DFT results

Within PBEsol+DMFT, L21 FeCo2Ga is found to have a largest persistent d-electron local moment in the paramagnet of 2.600 Bohr magnetons and a largest instantaneous d-shell magnetic moment of 2.802 Bohr magnetons. The (001) surface plane of VAu8 in No. 139 (slab thickness = 4.0 Å) was studied in PBEsol+DMFT (remark: not the ground state), where its largest persistent d-electron local moment in the paramagnet equals 3.426 Bohr magnetons and its largest instantaneous d-shell magnetic moment equals 3.540 Bohr magnetons. Within PBEsol+DMFT, zinc incorporated on the copper sublattice (Zn_Cu) in Cu2Cr3SbS8 in No. 166 (1/4 substitution) is found to have a largest persistent d-electron local moment in the paramagnet of 2.951 Bohr magnetons and a largest instantaneous d-shell magnetic moment of 3.207 Bohr magnetons. V substituting for W in WP2 in C2/m (1 in 12) was studied in PBEsol+DMFT, where its largest persistent d-electron local moment in the paramagnet equals 0.248 Bohr magnetons and its largest instantaneous d-shell magnetic moment equals 1.808 Bohr magnetons. Within PBEsol+DMFT, tungsten incorporated on the chromium sublattice (W_Cr) in CrFeAs in No. 189 (1/9 substitution) (remark: not the ground state) is found to have a largest persistent d-electron local moment in the paramagnet of 2.470 Bohr magnetons and a largest instantaneous d-shell magnetic moment of 2.994 Bohr magnetons. Within PBEsol+DMFT, a free-standing 2D crystal of Pt3PdS8 in No. 166 (1 ML) is found to have a largest persistent d-electron local moment in the paramagnet of 0.000 Bohr magnetons and a largest instantaneous d-shell magnetic moment of 1.008 Bohr magnetons. Hf4TiC2N3 in No. 71 was studied in PBEsol+DMFT, where its largest persistent d-electron local moment in the paramagnet equals 0.206 Bohr magnetons, its largest instantaneous d-shell magnetic moment equals 1.429 Bohr magnetons and its quasiparticle mass enhancement equals 1.159. FeCo3 in No. 139 was studied in PBEsol+DMFT, where its largest persistent d-electron local moment in the paramagnet equals 1.706 Bohr magnetons, its largest instantaneous d-shell magnetic moment equals 2.331 Bohr magnetons and its quasiparticle mass enhancement equals 2.616.